First-principles data

At the r2SCAN meta-GGA level, NiPSe in Pmn21 shows a reflection dip wavelength λ_dip of 710 nm and a reflectivity at the dip of 43 %.